Ag8Hg16In7RuSe32 (P1); r²SCAN+rVV10 (remark: the magnetic order is undecided); total magnetic moment per atom 0.00 μB/atom
VFeCo₄Ga₂ (P4/mmm, No. 123); r2SCAN meta-GGA; total magnetic moment per atom 0.00 μB/atom